First-principles data

Compound & Symmetry & System & Method & Remark & Result \\
\hline
VNICl$_3$ & - & sulfur replacing chlorine (site 3 of 3) in a sheet, 5.56% S & r²SCAN & - & total spin magnetic moment of the cell 1 Bohr magnetons; largest atomic spin magnetic moment 0.426 Bohr magnetons \\
HfCoNiIn & F-43m & - & r²SCAN & doubtful & K$_0$ 154 GPa \\
In3Ga4P4As3 & R3m & - & r²SCAN & - & lattice parameter a 4.054 Å; unit-cell edge length c 69.84 Å \\
BaZnTiSe$_4$ & P4/nbm & - & GGA-PBEsol & - & lowest Γ-point phonon frequency excluding acoustic modes (imaginary reported as negative) 21.12 cm-1 \\
Sc$_4$TiO$_4$Se$_4$ & C2/m & (100) slab, 13.1 Å film & GGA-PBEsol & - & DOS within ~0.2 eV of E$_F$ 0.123 states/eV per atom \\
SrMg2O3 & Immm & (010) surface, 6.2 Å film & HSE & - & mean nearest-neighbour (NN) spacing 2.094 Å; extent of the slab's atomic coordinates along the surface normal 4.288 Å; shortest nearest-neighbor distance 1.959 Å \\
Ti$_4$GaSiC$_2$ & P-6m2 & neutral titanium-on-gallium antisite defect, 32-atom cell & LDA & - & DOS within ~0.4 eV of E$_F$ 0.505 states/eV per atom \\
SrIn$_2$Bi & Pmmn & (001) slab, 15.2 Å film & r2SCAN+SOC & doubtful: it includes the strain energy of another functional's geometry & E$_{surf}$ 0.46 J m⁻² \\
ScCu$_6$Si$_2$ & P4/mmm & - & GGA-PBEsol & - & DOS within ~0.4 eV of E$_F$ 0.345 states/eV per atom \\
Ca2Cu4ZnGe3 & P-4m2 & neutral Zn-on-Ca antisite, 30-atom cell, from the pure elements & r²SCAN & doubtful: it includes the strain energy of another functional's geometry & formation enthalpy 3.13 eV \\
Ni$_3$Au$_2$CuSn$_6$ & P-31m & (10-10) slab, 18.3 Å film & GGA-PBEsol & - & DOS within ~0.2 eV of E$_F$ 0.529 states/eV per atom \\
Hf$_4$NbC$_2$N$_3$ & Cm & (010) slab, 4.5 Å film & r2SCAN+D3(BJ) & - & DOS within ~0.2 eV of E$_F$ 0.368 states/eV per atom \\